- methyl-functionalized amorphous SiO2 (model of SiOCH) with 2.8 Si-CH3/nm² and 1.4 OH/nm², tricarbonyl(trimethylenemethane)ruthenium adsorbed on a full inhibitor layer of 1,3-dimethylimidazol-2-ylidene (bound by IMe + H* → C5H9N2*; 0.7 per nm²), 1.45 nm² supercell: transition-state theory on HSE06-D3(BJ)//r2SCAN+rVV10 (remark: not checked against measurements; one patch of a glass that a learned potential made; the slab may have a lower form; with estimated vibrations) base-10 logarithm of the rate constant for desorption of the intact molecule in s⁻¹ at 150 °C 11.9, base-10 logarithm of the rate constant for desorption of the intact molecule in s⁻¹ at 250 °C 13.0